DFT results

| crystal | space group | method | result |
|---|---|---|---|
| cubic Cu3NiSe4 | P-43m, no. 215 | r2SCAN | copper 3d density of states at the Fermi energy per eV per copper atom 0.52; nickel 3d density of states at the Fermi energy per eV per nickel atom 1.04; selenium 4p density of states at the Fermi energy per eV per selenium atom 0.85 |
| Tl2Zr2SnSe6 | C2/m | r²SCAN+rVV10 | formation energy per atom -1.08 eV atom⁻¹ |